Simulation summary

Sr3SiO5 (I4/mcm)
functional: r2SCAN
mass density: 4.83 g cm⁻³
energy above the lowest-energy combination of other phases: 11 meV atom⁻¹
cohesive energy: 5.91 eV atom⁻¹

Ca$_2$PtN$_2$ (I4/mmm, no. 139)
functional: r2SCAN
mass density: 6.27 g cm⁻³
energy above the lowest-energy combination of other phases: -13 meV atom⁻¹
cohesive energy: 4.74 eV atom⁻¹

ScGe$_3$ (Cmcm, no. 63)
functional: r2SCAN
mass density: 5.91 g cm⁻³
energy above the lowest-energy combination of other phases: 63 meV atom⁻¹
cohesive energy: 4.30 eV atom⁻¹
DOS at E$_F$: 0.31 per eV per atom

YZrCo$_7$ (R-3m, no. 166)
functional: r2SCAN
mass density: 7.94 g cm⁻³
energy above the lowest-energy combination of other phases: 36 meV atom⁻¹
cohesive energy: 4.89 eV atom⁻¹
DOS at E$_F$: 1.11 per eV per atom

Fe$_2$CoPt$_5$ (Pbam, no. 55)
functional: r2SCAN
mass density: 16.78 g cm⁻³
energy above the lowest-energy combination of other phases: 0 meV atom⁻¹
cohesive energy: 5.60 eV atom⁻¹
DOS at E$_F$: 0.47 per eV per atom

La$_3$Ru$_2$Ga$_2$ (P2$_1$/m, no. 11)
functional: r2SCAN
mass density: 7.66 g cm⁻³
energy above the lowest-energy combination of other phases: 42 meV atom⁻¹
cohesive energy: 4.83 eV atom⁻¹
DOS at E$_F$: 0.75 per eV per atom

RuW$_{23}$N$_{48}$ (C222, no. 21)
functional: r2SCAN
mass density: 5.58 g cm⁻³
energy above the lowest-energy combination of other phases: 215 meV atom⁻¹
cohesive energy: 6.06 eV atom⁻¹

HfZr2N3 (P-3m1)
functional: r2SCAN+rVV10
mass density: 9.42 g cm⁻³
energy above the lowest-energy combination of other phases: 39 meV atom⁻¹
cohesive energy: 7.52 eV atom⁻¹
DOS at E$_F$: 0.31 per eV per atom

MnTi2O4 (I41/a)
functional: r2SCAN+U+rVV10
mass density: 4.41 g cm⁻³
energy above the lowest-energy combination of other phases: -3 meV atom⁻¹
measured: MnTi2O4 (spinel, Fd-3m): density 4.48 g/cm³ (X-ray density)

BaYCuS$_3$ (Cmcm, no. 63)
functional: r2SCAN
mass density: 4.61 g cm⁻³
energy above the lowest-energy combination of other phases: -59 meV atom⁻¹
cohesive energy: 5.14 eV atom⁻¹

GaAl(PO$_4$)$_2$ (P3$_2$21, no. 154)
functional: r2SCAN
mass density: 3.09 g cm⁻³
energy above the lowest-energy combination of other phases: 1 meV atom⁻¹
cohesive energy: 5.56 eV atom⁻¹

CaAlO(BO$_3$) (Ccc2, no. 37)
functional: r2SCAN+rVV10
mass density: 2.63 g cm⁻³
energy above the lowest-energy combination of other phases: 34 meV atom⁻¹
cohesive energy: 6.55 eV atom⁻¹

Bi2SeS2 (R3m)
functional: r2SCAN+D4
mass density: 6.83 g cm⁻³
energy above the lowest-energy combination of other phases: 16 meV atom⁻¹

Hf$_3$Co (Cmcm, no. 63)
functional: PBEsol
mass density: 13.35 g cm⁻³
energy above the lowest-energy combination of other phases: 2 meV atom⁻¹
DOS at E$_F$: 1.29 per eV per atom

ZrO2 (Pca21)
functional: SCAN
mass density: 6.00 g cm⁻³
measured: ZrO2 (phase not stated): density 6.1 g/cm³ (ceramic, hot isostatically pressed)

TiWNi$_6$ (P-6m2, no. 187)
functional: r2SCAN
mass density: 10.54 g cm⁻³
energy above the lowest-energy combination of other phases: 23 meV atom⁻¹
cohesive energy: 5.32 eV atom⁻¹
DOS at E$_F$: 0.40 per eV per atom